First-principles data

1. O$_{6}$PbRu$_{2}$Sr (I$\bar{4}$2m), +0.8% biaxial strain in the (100) plane: PBE cell volume per atom 13 Å^3/atom
2. cryolite-type sodium hexafluoroyttrate (P2$_{1}$/c): PET-MAD-S 1.6 (machine-learned potential) cell volume per atom 14 Å^3/atom
3. B$_{7}$N$_{8}$Sb (Cm), -0.75% uniaxial strain along [010]: PBE+D3(BJ) cell volume per atom 11 Å^3/atom
4. MnTaF7 (P21/m): PBE+U net magnetization 0.6 Bohr magnetons per atom
5. Al$_{6}$TaTi (P4/mmm), +0.5% biaxial strain in the (001) plane: PBE out-of-plane strain ε$_{⊥}$ for the (001) orientation -0.195 %
6. Al$_{5}$C$_{3}$N (P6$_{3}$/mmc), +2% uniaxial strain along [0001], other dimensions held: PBEsol effective mass of electrons 0.35 m_e
7. N$_{8}$Si$_{3}$Zr$_{3}$ (R$\bar{3}$m): BLYP cell volume per atom 11 Å^3/atom
8. Ca2HfRuO6 (C2/m), on the lattice of Sr2HfRuO6: vdW-DF2 net magnetization 0.2 Bohr magnetons per atom